transition-state theory on optB88-vdW//r2SCAN+rVV10 (no better than guessing on published processes) gives the initial uptake of tetraisopropoxohafnium with no inhibitor on Cu₂O(100) representing native copper oxide (bridging OH density 5.6 nm⁻²) versus a-SiO₂ (OH density 4.1 nm⁻²) (precursor pressure at the surface 10 Pa) (remark: r2SCAN+rVV10 missed its lab check on sticking probabilities; first steps on ideal surfaces, not a film's selectivity; one patch of a glass that a learned potential made; the slab has a lower form; this approach missed its lab check on selectivity) a log10 of the uptake rate on oxidised Cu over that on SiO2 (150 °C) of 0.0, a log10 of the uptake rate on oxidised Cu over that on SiO2 (250 °C) of 0.0 and a log10 of the uptake rate on oxidised Cu over that on SiO2 (350 °C) of 0.0.